Simulation summary

| Formula | Case | Theory | Remark | Result |
|---|---|---|---|---|
| thermal ALD of NiSi on Ni/Si-terminated NiSi(010) (axes b < a < c) from Ni(dmap)2, then SiCl4, then H2 | doses: 10 Pa for 2 s then 100 Pa for 10 s then 100 Pa for 10 s, with 5 s purges, dmap: 1-dimethylamino-2-propoxide | a mean-field microkinetic model on rev-vdW-DF2 (worse than guessing on published processes) | this model missed its lab check; growth from the precursor alone may be false; the precursor already loosens a ligand as it lands; the model has no sink for the precursor's carbon, so any that stays limits growth; saturation is unsure, as dense layers rebuild the surface; unlimited, CVD-like growth from an endless supply of gas, off the film's composition, with solid C favoured | net Ni gain per ALD cycle at a substrate temperature of 200 °C 0.68 atoms/nm²; net Si gain per ALD cycle at a substrate temperature of 200 °C 0.00 atoms/nm²; net Ni gain per ALD cycle at a substrate temperature of 300 °C 7.8 atoms/nm²; net Si gain per ALD cycle at a substrate temperature of 300 °C 0.020 atoms/nm²; net Ni gain per ALD cycle at a substrate temperature of 400 °C 1800 atoms/nm²; net Si gain per ALD cycle at a substrate temperature of 400 °C 0.59 atoms/nm² |
| thermal ALD of Ni onto the Ni(111) surface, NiCp(NO) pulse then H2 pulse | doses: 10 Pa for 2 s then 100 Pa for 10 s, with 5 s purges | a mean-field microkinetic model on optB88-vdW//rev-vdW-DF2 (worse than guessing on published processes) | this model missed its lab check; the model has no sink for the precursor's carbon, so any that stays limits growth; no growth of Ni; that may be false, as this functional puts deposition too far uphill | net Ni gain per ALD cycle at a substrate temperature of 200 °C 0.12 atoms/nm² |